Computed values

[MACE-MPA-0 (machine-learned potential)] chalcopyrite silver gallium telluride, Fe_Ag center, 1 of 8 replaced: ΔE_sub = 1.17 eV
[HSE06] InMg₂NaSe₄ in I4̄2m, no. 121, (100) surface plane, 15.6 Å thick film: specific surface energy = 0.58 J/m^2
[PBEsol] V₂TiHf₂N₅ in R3m, no. 160, C_N center (site 1 of 5), 1 of 20 replaced: electronic density of states near the Fermi level (within about 0.4 eV) = 0.403 states/eV per atom, spin polarisation of the electronic states near the Fermi level = 1.22 %, largest atomic spin magnetic moment = 0.987 μ_B
[GFN1-xTB (tight binding)] ordered Sn₀.₅Ge₃.₅C in I4̄m2, no. 119, Ge_C× center, 50 atoms per supercell: electronic density of states near the Fermi level (within about 0.4 eV) = 0.222 states/eV per atom
[HSEsol] VSrO₃ in P2₁/m, no. 11, (010) surface plane, 7.9 Å thick film: largest atomic spin magnetic moment = 0.796 μ_B
[HSE06] VK₂Cl₃F in Immm, no. 71, (010) surface plane, 7.3 Å thick film (remark: not the ground state): largest atomic spin magnetic moment = 2.427 μ_B
[r2SCAN+D3(BJ)] W2S3Te in C2/m: formation enthalpy = -0.73 eV per atom
[PBEsol] Ni₂CoVSi₅ in Imm2, no. 44: electronic density of states near the Fermi level (within about 0.2 eV) = 0.364 states/eV per atom, G_H = 81.75 GPa, VRH-averaged elastic modulus E = 213.2 GPa, VRH Poisson's ratio = 0.304, speed of sound (longitudinal, polycrystalline) = 7.432 km/s, aggregate shear-wave velocity V_S = 3.943 km/s
[PBEsol+D3] AlIn₄P₂Sb₃ in C2, no. 5, (100) surface plane, 19.5 Å thick film: theoretical energy gap = 0.87 eV
[HSE06] L12 Fe3Pt in Pm-3m, Ru substituting for Pt, 1 in 8 (remark: doubtful: the cells may be in different spin or electronic states, so their differences needn't come from the stated change): ΔE_sub = 0.46 eV
[vdW-DF2] Ca3LaGe2 in Pmc21, (110) surface, 4.2 Å film: WF = 1.72 eV
[PET-OMAD-S (machine-learned potential)] V₈O in P4₂/mnm, no. 136: bulk elastic modulus = 195 GPa
[r2SCAN+SOC] PtRh2S4 in I41/amd, Se substituting for S, 1 in 16: electronic density of states near the Fermi level (within about 0.4 eV) = 0.508 states/eV per atom
[r2SCAN] YCaBa₂Te₄ in P2/m, no. 10, V_Te× center (next to 3 Ba, 2 Ca and 1 Y), 32 atoms per supercell: electronic density of states near the Fermi level (within about 0.4 eV) = 0.369 states/eV per atom
[r2SCAN] NiV in Pnma, no. 62, Au_Ni center (11-fold site), 1 of 16 replaced: lattice parameter along the a axis = 9.635 angstrom, unit-cell edge length b = 3.958 angstrom, length of lattice vector c = 5.035 angstrom, avg. dopant–NN distance (11 neighbors) = 2.639 angstrom, lattice volume change on a per-atom basis = 2.120 %
[PBEsol] NiNa₂KO₂ in I4/mmm, no. 139, V_Na× center, 30-atom supercell, referenced to the pure elements: E_form = 1.13 eV
[HSE06] HfSb2 in P4/nmm, neutral Sb vacancy (5-fold site), 24-atom cell, Sb-rich (remark: doubtful: it includes the strain energy of another functional's geometry): E_form = 2.56 eV
[LDA] ordered Ga₀.₅Al₀.₅Bi in R3m, no. 160: electronic density of states near the Fermi level (within about 0.4 eV) = 0.123 states/eV per atom
[AM05] BiInCsH in P3m1, no. 156, (112̄0) surface plane, 4.8 Å thick film: ionisation energy = 3.53 eV
[LDA] MnCrV₃ in C2/c, no. 15, Re_Mn center, 1 of 6 replaced: electronic density of states near the Fermi level (within about 0.4 eV) = 0.786 states/eV per atom
[PBEsol+DMFT] MnSb₄Se₇ in C2/m, no. 12, V_Se× center (next to 1 Mn and 3 Sb), 36 atoms per supercell (remark: not the ground state): largest local d moment surviving at long times in the paramagnet = 4.794 μ_B, highest instantaneous on-site magnetic moment of the d electrons = 4.816 μ_B
[HSE06] Mo₂TiGe₆ in C222, no. 21, Si_Ge center (next to 5 Ge, 2 Mo and 3 Ti), 1 of 24 replaced: electronic density of states near the Fermi level (within about 0.4 eV) = 0.242 states/eV per atom
[HSE06] FeTeO3F in P21/c, (001) surface, 18.5 Å film (remark: not the ground state): electron affinity (EA) = 4.11 eV
[PET-MAD-S 1.6 (machine-learned potential)] Hf2PdCu in P4/mmm: C44 = 48.64 GPa, VRH Poisson's ratio = 0.410, speed of sound (longitudinal, polycrystalline) = 3.679 km/s, aggregate shear-wave velocity V_S = 1.435 km/s, Debye temperature from elastic constants = 187.0 K